First-principles data

Compound  Symmetry  System  Functional  Result
OsRb2O4  I-42m, #121  -  LDA  C44 0.47 GPa; Voigt-Reuss-Hill Poisson ratio ν_VRH 0.446; isotropic aggregate V_P 2.186 km/s; polycrystalline transverse sound velocity 0.685 km/s; elastic Debye temperature θ_D 82.40 K
Ga2Au2HfBa  P-6m2, #187  -  PET-OMAD-S (machine-learned potential)  incompressibility 76 GPa
Cu2La2O5  P42/m, #84  Ba substituting for La, substitution level 1/8  r2SCAN  lattice parameter a 6.700 angstrom; c-axis lattice parameter 5.534 angstrom; average bond length at the dopant site (8 nearest neighbors) 2.688 angstrom; change in cell volume per atom 1.633 %
Rh2NiAl4  R-3m  (0001) surface, 6.7 Å film  r2SCAN  surface energy per unit area 1.7 J/m2
CdCs2GeTe4(100) surface  I-42m, #121  18.0 Å thin film  TM  ionization potential 5.1 eV
ordered Hf0.6Zr0.4N  I4/mmm, #139  C substituting for N (next to 1 Hf and 5 Zr), substitution level 1/25  r2SCAN  substitution energy E_sub 1.4 eV
In3Sr7O2  P2/m, #10  Zn substituting for In (next to 2 In and 10 Sr), substitution level 1/6  r2SCAN  substitution energy E_sub 1.2 eV
ordered Sc0.25In0.125Al0.625N  Pm, #6  neutral Al vacancy defect (site 2 of 5), 32-atom cell, μ_i = μ_i(pure element)  r2SCAN  energy of formation 9.1 eV